Computed values

crystal  symmetry  system  theory  remark  result
monoclinic HfO2  P21/c  N on O's site next to N on O's site, on the O site with 4 Hf neighbours at a mean 2.20 Å and the O site with 4 Hf neighbours at a mean 2.20 Å, net spin 1 μB at charge -1 and 0 μB at charge -2, in a metastable form at charge -2  HISS  one charge is never the lowest (negative U); the pair isn't bound at some charges; such values missed their lab check  structural relaxation energy of the q = -1 state from the atomic positions of the q = -2 state 1.12 eV; mean number of phonons emitted (Huang–Rhys factor) on relaxing in charge state -1 from the charge -2 geometry 33; ħΩ (charge -1, -1/-2 configuration coordinate) 28 meV; structural relaxation energy of the q = -2 state from the atomic positions of the q = -1 state 1.27 eV; mean number of phonons emitted (Huang–Rhys factor) on relaxing in charge state -2 from the charge -1 geometry 35; ħΩ (charge -2, -1/-2 configuration coordinate) 32 meV
a 4-atom Ti cluster on α-cristobalite SiO2(101) with 2.4 OSiMe3 and 2.4 OH per nm²  -  lowest form found, unreacted with the surface  HSE06+D3(BJ)//r2SCAN+rVV10  the same calculation in r2SCAN+rVV10 missed its lab check; may include a change of the surface itself; an atom lies within the surface; a lower flat form between the capping groups may have been missed; a much lower form may have been missed; rests on an intact structure that is metastable against reacting with the surface; the flat form may be barely stable, or a saddle  per-atom dissociation energy of the supported cluster into isolated adatoms 1.57 eV; mean adsorption energy per atom relative to free atoms (positive = exothermic) 2.16 eV; dissociation energy into adsorbed 2-atom and 2-atom clusters 1.45 eV
β-Si3N4(0001) surface terminated with 6.0 NH2 and 6.0 NH per nm²  -  band of the N-H stretch of weakly hydrogen-bonded NH bonded to two Si (one mode per cell) at the reacting site after the step N-H* + HfCl4 → N-HfCl3* + HCl, in-plane cell area of 1.5 nm²  r2SCAN+rVV10  not checked against measurements; the product may have lower forms  surface-normal component of the infrared intensity per cell 13 km/mol
B4 ZnO  -  nearest-neighbor v_O–S_O pair, in the energetically most favorable arrangement on its migration route  HSE  a rival form or path lies close; not checked against measurements  lowest of the three principal elastic dipole components, charge +2, Fermi level pinned to the VBM (positive = lattice dilation) 19.1 eV; middle principal elastic dipole moment at charge +2, Fermi level at VBM (sign convention: positive expands the crystal) 25.0 eV; largest principal elastic dipole component, q = +2, Fermi level referenced to and set at the VBM (positive sign for lattice dilation) 26.5 eV
*MoF6 → *MoF5 + *F on NH*-precovered Mo(321), 10.8 NH* nm⁻²  -  in-plane cell area 1.11 nm²  r2SCAN+rVV10//rev-vdW-DF2  the same calculation in rev-vdW-DF2 missed its lab check on clean surfaces' barriers; the layer rearranges into a higher form than its reference, and a lower one may exist; further bonds break past the saddle  E_TS − E_IS, with the adsorbed reactant as initial state 1.19 eV; E_a,app (from the gas-phase reactant) -2.03 eV
bare β-Ga2O3(010)  -  surface Ga atom (bonded to 3 O, and to Cl of the adsorbate; 0.1 Å above the adsorbate-free surface's top heavy atom; Ga-O 1.77 to 1.91 Å, Ga-adsorbate Cl 2.30 Å; one of 2 alike) beside reacted ZrCl4 (split into Cl3Zr (on Ga and O) and Cl (on Ga)), coverage 0.73 per nm²  HSE06 ΔSCF on r2SCAN+rVV10 geometries  its lab check passed, but had no case like this; the surface is metastable, as it has a lower form; other products may be lower  XPS chemical shift of Ga 2p3/2 from the substrate component 0.10 eV
interstitial Ag in amorphous Al2O3  -  defect charge +2, energetically preferred site of each cell, arithmetic mean over cells  r²SCAN  a learned potential made the glass  atoms-in-molecules (AIM) charge on Ag 0.93 e; net spin magnetization 1 Bohr magnetons
amorphous In2O3  -  O atom (of a hydroxyl; neighbours In at 2.21 Å (which has 6 O), In at 2.24 Å (6 O), In at 2.25 Å (6 O); H at 0.969 Å; 0.97 Å from the defect) at two interstitial H from a split H2 (charge 0; as one H on metal and a hydroxyl; the metals nearest to either H are In at 1.7 Å, In at 2.7 Å, In at 2.8 Å, In at 2.9 Å and In at 3.2 Å)  r²SCAN  such values missed their lab check; a learned potential made the glass; includes a lasting rearrangement of the glass  nuclear quadrupole coupling constant C_Q of ¹⁷O -5.94 MHz; quadrupolar asymmetry 0.11
Ir(111) with no preadsorbed species  -  band of the rock of CH3 bonded to Ir (2 modes per cell) at the reacting site before the step Me* → CH2* + H* (earlier: Me is adsorbed alone), in-plane cell area of 1.0 nm²  r2SCAN+rVV10  not checked against measurements  surface-normal component of the infrared intensity per cell 0.0 km/mol
bare m-ZrO2(001) in a rearranged geometry after 1:2 exchange of oxygen for bromine at 5.6 O sites/nm²  -  surface area of 1.07 nm² per cell  r2SCAN+rVV10  a rebuilt layer, which a real surface needn't reach  E_v of the slab's upper half relative to E_vac -7.16 eV; CBM of the slab's upper half vs. vacuum -4.44 eV
SiMe3(NHSiMe3) adsorbed on bare TiN(111), ending in Ti  -  0.68 intact molecules per nm²  vdW-DF2  the same calculation in r2SCAN+rVV10 missed its lab check; at best metastable, as a reacted form is lower in r2SCAN+rVV10  energy of adsorption, negative when adsorption is favorable -0.46 eV
HfSiO4  I41/amd  Al on Si's site next to F on O's site, charge -1, spin 1/2, about Cs symmetry, nucleus: Si with 4 O at 1.60 to 1.63 Å, 3.64 Å from the atom with the most spin, mean of 2 alike  r2SCAN on HSE06 geometries  this charge is never the stable one  local spin population from Voronoi analysis 0.009 electrons
initially clean W(110) after adsorption of 3.5 N atoms per nm²  -  surface area of 0.85 nm² per cell  RPBE//r2SCAN+rVV10  r2SCAN+rVV10 missed its lab check on level shifts  Φ 4.84 eV; work function change relative to the unmodified surface 0.20 eV
amorphous InGaZnO4 of low density (4.75 g/cm³)  -  In atom (neighbours O at 2.10, 2.12, 2.13, 2.16 and 2.18 Å; nearest metal In at 2.91 Å; 6.88 Å from the defect) at interstitial H (charge 0; as a hydroxyl; nearest metals Ga at 2.4 Å, Zn at 2.6 Å, In at 2.7 Å, Ga at 3.2 Å and Zn at 3.2 Å)  LAK on r2SCAN geometries  not checked against measurements; a learned potential made the glass; it may ionize in a larger cell; the isotropic part lacks core polarization  ¹¹⁵In hyperfine tensor average (A_xx + A_yy + A_zz)/3 88.0 MHz; ¹¹⁵In HFCC (smallest-magnitude principal component) 87.0 MHz; principal hyperfine parameter A_ii of ¹¹⁵In (second largest in magnitude) 87.0 MHz; principal hyperfine parameter A_ii of ¹¹⁵In (largest in magnitude) 89.0 MHz
amorphous 1:4:1 indium-gallium-zinc oxide  -  O atom (bonded to 1 In and 2 Ga; 2.76 Å from the defect) at an O vacancy holding two H (charge 0; as two H on metals; the missing O was bonded to 1 In, 1 Ga and 1 Zn; nearest metals Zn at 2.1 Å, Ga at 2.2 Å, In at 2.6 Å, Ga at 2.8 Å and Zn at 3.1 Å)  LAK on r2SCAN geometries  such values missed their lab check; a learned potential made the glass  nuclear quadrupole coupling constant C_Q of ¹⁷O 4.79 MHz
diamond-cubic Ge  -  point defect Ti_i, at the measured lattice, charge +2, spin 1, about C3v symmetry, nucleus: Ge with 4 Ge at 2.44 to 2.52 Å and 1 Ti at 2.92 Å, 2.92 Å from the atom with the most spin, mean of 3 alike  DD-PBE0 on HSE06 geometries  the isotropic part lacks core polarization  ⁷³Ge Fermi contact hyperfine interaction -0.70 MHz; anisotropic ⁷³Ge hyperfine coupling constant b (A∥ = a + 2b) -2.07 MHz